DFT results

Within r2SCAN+rVV10, Ba3ScAs3 (P21/c) is found to have an occupied As 4p band center relative to the valence band maximum of -0.88 eV. Within r2SCAN meta-GGA, GaCoSe3 (Pnma) is found to have an occupied Se 4p band center relative to the valence band maximum of -2.87 eV. Within r2SCAN+rVV10, ZrH2I2Br2 (C2/m) is found to have an occupied Br 4p band center relative to the valence band maximum of -1.42 eV. KPSe2S (Immm) was studied in r2SCAN+rVV10, where its occupied S 3p band center relative to the valence band maximum equals -3.68 eV. AgCu2PSe4 (I-42m) was studied in r2SCAN meta-GGA, where its occupied Se 4p band center relative to the valence band maximum equals -3.82 eV. AgYTeS (R-3m) was studied in r2SCAN+rVV10, where its occupied Te 5p band center relative to the valence band maximum equals -2.43 eV, its 3p orbital population per S atom (occupied states) equals 4.7 and its occupied S 3p band center relative to the valence band maximum equals -2.99 eV. Rb2CuTaS4 (Fddd) was studied in r2SCAN+rVV10, where its occupied S 3p band center relative to the valence band maximum equals -2.44 eV. PuCaCsBr6 (P-31c) was studied in r2SCAN+U, where its occupied Br 4p band center relative to the valence band maximum equals -1.95 eV. Within r2SCAN+rVV10, TaRb3Po2S2 (Fmm2) is found to have an occupied S 3p band center relative to the valence band maximum of -2.29 eV. chalcopyrite AgGaSe2 (I-42d) was studied in r2SCAN+rVV10, where its occupied Se 4p band center relative to the valence band maximum equals -3.01 eV. Within r2SCAN+rVV10, In2ZnS4 (R3m) is found to have an occupied S 3p band center relative to the valence band maximum of -3.16 eV. Within r2SCAN+rVV10, K3SbSeS3 (R3c) is found to have an occupied Se 4p band center relative to the valence band maximum of -1.04 eV, a 3p orbital population per S atom (occupied states) of 4.9 and an occupied S 3p band center relative to the valence band maximum of -1.33 eV. GaKTe3 (P1) was studied in r2SCAN+rVV10, where its occupied Te 5s band center relative to the valence band maximum equals -10.57 eV, its 5p orbital population per Te atom (occupied states) equals 4.4 and its occupied Te 5p band center relative to the valence band maximum equals -1.98 eV. Within r2SCAN+rVV10, GaCs3Br4 (Pmn21) is found to have an occupied Br 4p band center relative to the valence band maximum of -1.73 eV. Within r2SCAN+rVV10, NdCsTe2 (R-3m) is found to have an occupied Te 5p band center relative to the valence band maximum of -1.45 eV. Within r2SCAN+rVV10, CsNaPaS3 (P21/m) is found to have an occupied S 3p band center relative to the valence band maximum of -3.28 eV.